Calculated properties

At the TPSS level, neutral antisite zirconium on the titanium sublattice (Zr_Ti) in ordered Zr₀.₅Ti₀.₅N (R3̄m, no. 166) (28-atom supercell, referenced to the pure elements) (remark: doubtful: it includes the strain energy of another functional's geometry) shows a formation energy of 0.05 eV.
At the r2SCAN+D3(BJ)-ATM level, a neutral Hf vacancy in HfTiIr2Si4 (Pm) (32-atom cell, from the pure elements) shows a formation energy of 1.28 eV.
According to r2SCAN+D3(BJ), a neutral hafnium-site vacancy (V_Hf) (site 2 of 3) in Hf₃S₅Se (P3m1, no. 156) (36-atom supercell, referenced to the pure elements) has a formation energy of 9.99 eV.
According to PBEsol, a neutral copper interstitial (Cuᵢ) in ordered InAs₀.₅Sb₀.₅ (P3m1, no. 156) (36-atom supercell, referenced to the pure elements) (remark: doubtful) has a formation energy of 1.10 eV.
According to MACE-MPA-0 (machine-learned potential), a neutral silicon-site vacancy (V_Si) in alpha-WSi₂ (27-atom supercell, W-rich conditions) has a formation energy of 1.38 eV.
At the r²SCAN level, a neutral Lu vacancy in Lu2FeAl3 (R-3m) (24-atom cell, from the pure elements) (remark: doubtful: it includes the strain energy of another functional's geometry) shows a formation energy of 2.48 eV.
According to r²SCAN, neutral antisite tellurium on the germanium sublattice (Te_Ge) in GeSb₂Te₄ (R3̄m, no. 166) (28-atom supercell, referenced to the pure elements) has a formation energy of 0.15 eV.
According to PET-OMat-S (machine-learned potential), a neutral Mg-on-Ti antisite in MgB2TiO6 (R-3) (40-atom cell, from the pure elements) has a formation energy of 5.35 eV.
According to PET-OMat-S (machine-learned potential), a neutral Na vacancy (site 1 of 2) in Na2Zn3Te4 (P-43m) (36-atom cell, from the pure elements) has a formation energy of 1.05 eV.
According to MACE-MPA-0 (machine-learned potential), a neutral Ga vacancy (site 1 of 3) in In2Ga3PAs4 (Cm) (30-atom cell, from the pure elements) has a formation energy of 2.46 eV.
At the LDA level, a neutral S vacancy in Pb6SSe3Te2 (P3m1) (48-atom cell, from the pure elements) (remark: doubtful) shows a formation energy of 2.23 eV.
According to SevenNet-0 (machine-learned potential), a neutral sulfur-site vacancy (V_S) in CsLiSO₄ (P6₃, no. 173) (28-atom supercell, referenced to the pure elements) has a formation energy of 14.01 eV.
At the PET-OMat-S (machine-learned potential) level, neutral antisite iron on the nickel sublattice (Fe_Ni) in Fe₇Ni (Cmmm, no. 65) (32-atom supercell, Ni-rich conditions) shows a formation energy of -0.13 eV.
According to r²SCAN, neutral antisite arsenic on the indium sublattice (As_In) in InGaAlAs₃ (P3m1, no. 156) (24-atom supercell, referenced to the pure elements) has a formation energy of 1.87 eV.
At the vdW-DF-C09 level, a neutral oxygen-site vacancy (V_O) (site 5 of 5) in TaNbO₅ (Pm, no. 6) (28-atom supercell, referenced to the pure elements) shows a formation energy of 6.30 eV.
At the PBE level, a neutral Mo-on-Ru antisite (site 2 of 2) in WMoRu6 (P-6m2) (24-atom cell, from the pure elements) (remark: doubtful: it includes the strain energy of another functional's geometry) shows a formation energy of 0.66 eV.